Calculated properties

Formula; Space group; System; Method; Result
tetragonal Ti4Cu3Al; P4mm; substitutional hafnium impurity at the titanium site (Hf_{Ti}) (site 2 of 4), substituted fraction x = 1/16; HSE; density of states within about 0.4 eV of the Fermi level 0.345 states/eV per atom
tetragonal CoPt3; I4/mmm; substitutional iron impurity at the cobalt site (Fe_{Co}), substituted fraction x = 1/8; HSE; "density of states within about 0.4 eV of the Fermi level 0.632 states/eV per atom; spin polarisation near the Fermi level -39.52 %; net spin moment of the cell 29.81 μB; largest spin moment on one atom 3.669 μB"